Simulation summary

1. Hf₀.₅Zr₀.₅O₂ (polar orthorhombic Pca2₁) doped with Gd on 12.5% of the cation sublattice and charge-balanced by vacancies on 3.12% of O sites, (111) film with ε_xx = ε_yy = +2% in the film plane, one Hf₁₄Zr₁₄Gd₄O₆₂ SQS supercell, all polar units switched together via the tetragonal phase: HSE06 on r2SCAN+rVV10 geometries (remark: not checked against measurements; the polar phase is strongly distorted; the tetragonal structure is distorted; the reversed state isn't stable) energy barrier to the tetragonal phase 7.7 meV per formula unit